DFT results

crystal & symmetry & functional & energy of formation [eV per atom] \\
\hline
SrCuIn$_5$ & I4/mmm & r2SCAN & -0.3 \\